DFT results

According to r2SCAN meta-GGA, DyBO3 [C2/c] has a D_calc of 6.77 g/cc and an energy above the convex hull of competing phases of -73 meV/atom. When DyBO3 (χ-DyBO3 (triclinic), P-1) is measured, the density is 7.113 g/cm³ (polymorph made under high pressure).
According to r2SCAN meta-GGA, Ru4ZnSi3 [Im-3m] has a D_calc of 9.19 g/cc, an energy above the convex hull of competing phases of 38 meV/atom, a cohesive energy Ec of 5.60 eV atom⁻¹ and a DOS at the Fermi level of 0.45 per eV per atom.
At the r2SCAN meta-GGA level, PbPt2GaAl3O11 [P6_3mc] shows a D_calc of 8.09 g/cc, an energy above the convex hull of competing phases of 65 meV/atom and a cohesive energy Ec of 5.25 eV atom⁻¹.
At the r2SCAN meta-GGA level, half-Heusler ZrNiSn [F-43m] shows a D_calc of 7.81 g/cc, an energy above the convex hull of competing phases of -204 meV/atom and a cohesive energy Ec of 5.29 eV atom⁻¹. Measurements on ZrNiSn (F-43m) find a density of 7.81 g/cm³ (MgAgAs type, X-ray density, X-ray powder diffraction).
According to r2SCAN meta-GGA, Cu3Mg2TaO6 [C2/m] has a D_calc of 6.07 g/cc, an energy above the convex hull of competing phases of 24 meV/atom and a cohesive energy Ec of 5.45 eV atom⁻¹.
According to DFT (PBEsol), Nb2AlSiAs2 [P-4m2] has a D_calc of 6.60 g/cc, an energy above the convex hull of competing phases of 73 meV/atom and a DOS at the Fermi level of 0.36 per eV per atom.
At the r2SCAN meta-GGA level, CsPaO3 [Pm-3m] shows a D_calc of 7.87 g/cc and a cohesive energy Ec of 6.41 eV atom⁻¹.
According to r2SCAN meta-GGA, HfTeS [C2/m] has a D_calc of 6.52 g/cc and an energy above the convex hull of competing phases of 1 meV/atom.
At the r2SCAN meta-GGA level, Nb2BC [Cmcm] shows a D_calc of 7.52 g/cc, an energy above the convex hull of competing phases of 33 meV/atom, a cohesive energy Ec of 7.40 eV atom⁻¹ and a DOS at the Fermi level of 0.34 per eV per atom.
According to r2SCAN meta-GGA, ScTaO4 [I4_1md] has a D_calc of 6.76 g/cc, an energy above the convex hull of competing phases of 28 meV/atom and a cohesive energy Ec of 7.34 eV atom⁻¹.
At the r2SCAN meta-GGA level, Co5Si9P [I-4] shows a D_calc of 5.15 g/cc, an energy above the convex hull of competing phases of 13 meV/atom, a cohesive energy Ec of 5.00 eV atom⁻¹ and a DOS at the Fermi level of 0.27 per eV per atom.
According to r2SCAN+rVV10, BaY2Te3 [P-3m1] has a D_calc of 5.89 g/cc, an energy above the convex hull of competing phases of 29 meV/atom, a cohesive energy Ec of 4.78 eV atom⁻¹ and a DOS at the Fermi level of 0.46 per eV per atom.
At the r2SCAN+rVV10 level, Ga2Si3Se2 [P-3m1] shows a D_calc of 3.99 g/cc, an energy above the convex hull of competing phases of 4 meV/atom and a cohesive energy Ec of 4.09 eV atom⁻¹.
At the r2SCAN+U level, CrNbO4 [P-42_1m] shows a D_calc of 5.31 g/cc and an energy above the convex hull of competing phases of -16 meV/atom.
At the r2SCAN meta-GGA level, BeIn2S4 [Fd-3m] shows a D_calc of 4.39 g/cc, an energy above the convex hull of competing phases of 89 meV/atom and a cohesive energy Ec of 3.72 eV atom⁻¹.
According to r2SCAN meta-GGA, ScAlTiO5 [Pnma] has a D_calc of 3.67 g/cc, an energy above the convex hull of competing phases of 41 meV/atom and a cohesive energy Ec of 6.76 eV atom⁻¹.
According to r2SCAN+rVV10, Rb2Te5 [P2_12_12_1] has a D_calc of 4.98 g/cc, an energy above the convex hull of competing phases of 30 meV/atom and a cohesive energy Ec of 2.64 eV atom⁻¹.
According to r2SCAN+U, tetragonal YOF has a D_calc of 5.14 g/cc. When YOF (phase not stated) is measured, the density is 5.18 g/cm³.
At the r2SCAN meta-GGA level, TiW7 [Im-3m] shows a D_calc of 17.51 g/cc, an energy above the convex hull of competing phases of 7 meV/atom, a cohesive energy Ec of 7.62 eV atom⁻¹ and a DOS at the Fermi level of 0.31 per eV per atom.
At the r2SCAN meta-GGA level, ZrNbSn [I4/mmm] shows a D_calc of 7.89 g/cc, an energy above the convex hull of competing phases of -10 meV/atom, a cohesive energy Ec of 5.59 eV atom⁻¹ and a DOS at the Fermi level of 0.50 per eV per atom.
At the r2SCAN meta-GGA level, VH [Cccm] shows a D_calc of 5.14 g/cc, an energy above the convex hull of competing phases of -35 meV/atom and a DOS at the Fermi level of 0.08 per eV per atom. Measurements on VH (phase not stated) find a density of 5.4 g/cm³.
According to r2SCAN meta-GGA, La2Rh3Ga9 [Cmcm] has a D_calc of 8.25 g/cc, an energy above the convex hull of competing phases of -21 meV/atom, a cohesive energy Ec of 4.30 eV atom⁻¹ and a DOS at the Fermi level of 0.32 per eV per atom.
According to r2SCAN+rVV10, CH2BN [Pmm2] has a D_calc of 1.70 g/cc, an energy above the convex hull of competing phases of 21 meV/atom and a cohesive energy Ec of 5.37 eV atom⁻¹.
According to r2SCAN+rVV10, CuCdGe3As5 [Cc] has a D_calc of 5.56 g/cc, an energy above the convex hull of competing phases of 9 meV/atom and a cohesive energy Ec of 3.37 eV atom⁻¹.